Calculations on a neutral aluminum-on-rhodium antisite (Al_Rh) in CsCl-type AlRh (32-atom cell, Rh-rich growth conditions) with PBE (remark: doubtful: it includes the strain energy of another functional's geometry) yield a formation enthalpy of 5.03 eV.
With HSE06+D3(BJ), we obtain for AlAs2In2Sb (space group No. 44) a computed bandgap of 0.72 eV.